DFT results

[AM05] Zr2VCo2Cu in C2/m: density of states within about 0.4 eV of the Fermi level = 1.091 states/eV per atom, energy of mixing from Zr2VCo3 and Zr2VCu3 in the R-3m structure = 23.57 meV/atom
[DFT-r2SCAN] Hf3VC4 in Pm-3m, Y substituting for Hf, 1 in 12: density of states within about 0.4 eV of the Fermi level = 0.313 states/eV per atom
[optB88-vdW] ZrPd2Si2 in Cmc21, neutral vacant Zr site (Va_Zr), periodic cell with 30 atoms: density of states within about 0.4 eV of the Fermi level = 0.443 states/eV per atom
[HSE03] Hf4FeGa in P4/mcc, Sn-for-Ga substitution (Sn_Ga), 1 of 4 replaced: density of states within about 0.4 eV of the Fermi level = 0.716 states/eV per atom
[DFT-PBEsol] PdSe2 in Pa-3, Pb substituting for Pd, 1 in 8: density of states within about 0.4 eV of the Fermi level = 0.549 states/eV per atom
[DFT (LDA)] Ti5Mo5Ge3Si3 in Cm, neutral vacant Si site (Va_Si) (next to 1 Ge, 5 Mo and 3 Ti), periodic cell with 32 atoms: density of states within about 0.4 eV of the Fermi level = 0.597 states/eV per atom
[r2SCAN+rVV10] RuIrCu2Al8 in P422, Co-for-Cu substitution (Co_Cu) (next to 8 Al and 2 Ru), 1 of 8 replaced: density of states within about 0.4 eV of the Fermi level = 0.410 states/eV per atom
[optPBE-vdW] Ta2NbCr5N4 in P4mm (remark: doubtful): density of states within about 0.4 eV of the Fermi level = 0.396 states/eV per atom, spin polarisation near the Fermi level = 2.06 %, largest spin moment on one atom = 2.103 μB
[SCAN] WRh5 in P-62m, neutral Rh-on-W antisite, 36-atom cell: density of states within about 0.4 eV of the Fermi level = 1.065 states/eV per atom
[DFT-r2SCAN] PuSi (plutonium monosilicide) in Pnma: density of states within about 0.4 eV of the Fermi level = 1.155 states/eV per atom, spin polarisation near the Fermi level = 73.16 %, largest spin moment on one atom = 5.087 μB
[DFT-r2SCAN] La2AgGa10 in C2/m: density of states within about 0.4 eV of the Fermi level = 0.272 states/eV per atom
[DFT-PBEsol] MgSc4AgZn2 in R-3m: density of states within about 0.4 eV of the Fermi level = 0.928 states/eV per atom
[DFT-r2SCAN] β-cobalt aluminide, Ni-for-Al substitution (Ni_Al), 1 of 16 replaced: density of states within about 0.4 eV of the Fermi level = 0.439 states/eV per atom
[DFT-r2SCAN] ScNi2Zn in P4/mmm: density of states within about 0.4 eV of the Fermi level = 0.416 states/eV per atom
[r2SCAN+SOC] MgSn3 in I4/mmm, neutral vacant Mg site (Va_Mg), periodic cell with 32 atoms: density of states within about 0.4 eV of the Fermi level = 0.490 states/eV per atom
[BEEF-vdW] LaY2Li3 in P4/mmm: density of states within about 0.4 eV of the Fermi level = 1.311 states/eV per atom
[DFT-r2SCAN] Pd3Tl2Se2 in R-3m, neutral Tl vacancy (8-fold site), 28-atom cell: density of states within about 0.4 eV of the Fermi level = 0.512 states/eV per atom
[DFT-PBEsol] NbIr2Rh in P4/mmm: density of states within about 0.4 eV of the Fermi level = 0.466 states/eV per atom
[DFT-PBEsol] Sc2Au2Zn3 in C2/m: density of states within about 0.4 eV of the Fermi level = 0.530 states/eV per atom
[mBEEF] LiMn3S4F2 in P-3m1, Cl-for-S substitution (Cl_S) (3-fold site), 1 of 12 replaced: density of states within about 0.4 eV of the Fermi level = 0.327 states/eV per atom, spin polarisation near the Fermi level = 94.45 %, net spin moment of the cell = 37 μB, largest spin moment on one atom = 4.370 μB
[HSE12] Mg2Au4Sn in C2/m, Ag-for-Au substitution (Ag_Au) (next to 8 Au and 6 Mg), 1 of 24 replaced (remark: doubtful): density of states within about 0.4 eV of the Fermi level = 0.237 states/eV per atom
[DFT-r2SCAN] TaMo3Se6Te2 in P-6m2, In-for-Mo substitution (In_Mo) (site 2 of 2), 16.7% In substitution: density of states within about 0.4 eV of the Fermi level = 0.335 states/eV per atom
[optB88-vdW] KLi6IrO6 in R-3m: density of states within about 0.4 eV of the Fermi level = 0.313 states/eV per atom, spin polarisation near the Fermi level = -71.57 %, largest spin moment on one atom = 1.156 μB
[r2SCAN-L] Au4In3Sn2Sb in P3m1, neutral Sn-on-Au antisite (next to 1 Au, 1 In and 6 Sn), 30-atom cell: density of states within about 0.4 eV of the Fermi level = 0.387 states/eV per atom
[DFT-HSE06] A15 Nb3Si in Pm-3n, As substituting for Si, 1 in 8: density of states within about 0.4 eV of the Fermi level = 0.833 states/eV per atom
[DFT-PBEsol] Ta4W2Mo3 in P-3m1, Cr-for-Mo substitution (Cr_Mo) (8-fold site), 1 of 12 replaced: density of states within about 0.4 eV of the Fermi level = 0.614 states/eV per atom
[DFT-PBEsol] Ta2Ni2GeSi in Pmc21, Al-for-Si substitution (Al_Si), 1 of 4 replaced: density of states within about 0.4 eV of the Fermi level = 0.579 states/eV per atom
[DFT-HSE06] PdAuAgIn in P42/mmc, neutral vacant In site (Va_In), periodic cell with 32 atoms: density of states within about 0.4 eV of the Fermi level = 0.285 states/eV per atom
[DFT-HSE06] RuN2 in Pnnm, Mo substituting for Ru, 1 in 8: density of states within about 0.4 eV of the Fermi level = 0.204 states/eV per atom
[SOGGA] La5In3 in I4/mcm: density of states within about 0.4 eV of the Fermi level = 1.251 states/eV per atom
[DFT-r2SCAN] rock salt titanium nitride, Pd-for-Ti substitution (Pd_Ti), 1 of 27 replaced: density of states within about 0.4 eV of the Fermi level = 0.375 states/eV per atom
[AM05] Fe5Al3 in Im-3m: density of states within about 0.4 eV of the Fermi level = 1.062 states/eV per atom, spin polarisation near the Fermi level = -28.03 %, largest spin moment on one atom = 2.147 μB